Within r2SCAN, potassium trifluorostannate(II) (KSnF3) (Imm2) is found to have a ρ_calc of 3.78 g/cm³, an energy relative to the most stable decomposition products of 87 meV per atom and a crystal binding energy relative to isolated atoms of 3.97 eV atom⁻¹.
K2PtI4 (P4/mmm) was studied in r2SCAN, where its ρ_calc equals 4.35 g/cm³, its energy relative to the most stable decomposition products equals 25 meV per atom and its crystal binding energy relative to isolated atoms equals 2.82 eV atom⁻¹.